Computed values

crystal  case  method  remark  result
H3O⁺-assisted hydrolysis of Hf(OH)3–OHf(OH)3 (a cluster mimicking HfO2) at the Hf–O bond in water  no further explicit waters, etchant at 1 mol/L, hydrolysis  r²SCAN-D4/SMD//B3LYP-D4  this method missed its lab check; the change with temperature is unreliable; the metal has fewer neighbors than in many solids, so may react far more easily than its film; the metal may hold too few waters; with so few waters the separated reactants lie too high, so the etchant seems too reactive; ωB97M-V's barriers on metals are below measured ones; forms with a further bridge, which can be much lower, were left out  log10 of the pseudo-first-order Eyring rate constant per bond in s⁻¹ at 80 °C and 1 mol/L etchant 3.4; log10 of the pseudo-first-order Eyring rate constant per bond in s⁻¹ at 160 °C and 1 mol/L etchant 5.1
loss of one O atom from adsorbed HCO to the surface, forming CH* and O*, on Si-terminated TaSi2(10-12)  -  RPBE//rev-vdW-DF2  -  activation energy from the adsorbed reactant 0.25 eV